With harmonic transition-state theory on r²SCAN+rVV10//rev-vdW-DF2, we obtain for the reaction chd* → cyclo[CH2CHCHCHCHCH]* + H* on Ir(111) (chd: 1,3-cyclohexadiene) (remark: the same calculation in rev-vdW-DF2 missed its lab check on barriers) a log10 of the forward rate constant in s⁻¹ at 200 °C of 9.6, a log10 of the forward rate constant in s⁻¹ at 300 °C of 10.2, a log10 of the forward rate constant in s⁻¹ at 400 °C of 10.6, a log10 kb (s⁻¹ per site, unit coverages) at 300 °C of 3.8 and a log10 of the reaction probability per gas-surface collision at 300 °C of 0.0. Calculations on a Sb–vacancy defect pair (Sb_Si–V_Si) in diamond cubic Si (charge -2, spin 1/2, about D3d symmetry, nucleus: Si with 3 Si at 2.34 to 2.39 Å and 1 Sb at 2.82 Å, with the most spin, mean of 6 alike) with PBEsol on HSE06 geometries (remark: probably depends on the cell's size; sensitive to the k-mesh) yield a Voronoi spin population of the atom of 0.052 electrons.